Simulation summary

Formula & Symmetry & Method & Calculated band-gap energy [eV] \\
\hline
KMo2O4F5 & Pmn21 & HSE06+D3 & 4.5 \\
CaGeO3 perovskite & Pnma & hybrid DFT (HSE06) & 3.9 \\
Y$_{8}$Co$_{4}$PdSi$_{4}$I$_{7}$ & R3m, #160 & r2SCANh & 0.0 \\
Ca$_{2}$CuGa$_{2}$As$_{3}$ & P-6m2, #187 & r2SCAN+rVV10 & 0.3 \\